Within MACE-MPA-0 (machine-learned potential), Sr$_{2}$TiSnO$_{6}$ in P4/mbm is found to have a formation energy per atom of -2.8 eV atom⁻¹. Within SevenNet-l3i5 (machine-learned potential), Ga$_{2}$S$_{2}$Se in P$\bar{3}$m1 (remark: doubtful: it includes the strain energy of another functional's geometry) is found to have a formation energy per atom of -0.5 eV atom⁻¹.